First-principles data

[HSE06 hybrid DFT] polar o-HfO2 (Pca21) with 12.5% La on the cation sublattice, 3.12% compensating vacancies on the O sublattice and sequential dopant filling of neighboring cation planes normal to the a axis, no external stress, supercell composition Hf28La4O62 (remark: not checked against measurements): lattice constant a = 5.296 Å, lattice constant b = 5.123 Å, lattice constant c = 5.131 Å